DFT results

According to r²SCAN, Y3GaO6 (Cmc21) has an average static dielectric constant of 13.2, an average polar optical phonon energy ħω_po of 69 meV and an average phonon energy ⟨ħω⟩ of 42 meV.